Compound; Case; Theory; Remark; lg(k/s⁻¹) for passage over the barrier from the adsorbed state at 300 °C; lg(k/s⁻¹) for passage over the barrier from the adsorbed state at 400 °C
α-cristobalite SiO2(101) with a single-silanol surface concentration of 4.9 × 10¹⁴ cm⁻²; "reaction O-SiMeCl2* + NH3 → O-SiMeCl(NH2)* + HCl (co-reactant's ligand exchange; following O-H* + SiMeCl3 → O-SiMeCl2* + HCl; the grafted Si is bonded to one O of the surface), 1.63 nm² supercell"; transition-state theory on rev-vdW-DF2//r²SCAN+rVV10; "r2SCAN+rVV10 missed its lab check on barriers; the products lie above the transition state"; 4.2; 5.1